First-principles data

Formula & Space group & Method & Remark & Formation energy [eV per atom] \\
\hline
Fe-Pt compound Fe$_{7}$Pt & P4/mmm & OFR2 & - & -0.05 \\
barium copper oxide BaCu$_{2}$O$_{2}$ & I4$_{1}$/amd & WC & - & -1.41 \\
C18H4Br4N4S4 & P-1 & GAM & doubtful: it includes the strain energy of another functional's geometry & 0.05 \\
cesium lithium zinc fluoride CsLiZnF$_{6}$ & P$\bar{3}$1c & LDA & doubtful: it includes the strain energy of another functional's geometry & -2.22 \\
lutetium scandium niobium oxide Lu$_{2}$ScNbO$_{7}$ & Cmcm & MACE-MPA-0 (machine-learned potential) & - & -3.37 \\
cadmium chromium nickel oxide Cd$_{5}$CrNi$_{2}$O$_{8}$ & P4/mmm & r2SCAN & - & -1.19 \\
ZnSn$_{2}$O$_{2}$Cl$_{2}$ & C2/m & PBEsol & - & -1.29 \\
ScHf2Fe9 & R-3m & r2SCAN & doubtful: it includes the strain energy of another functional's geometry & -0.10 \\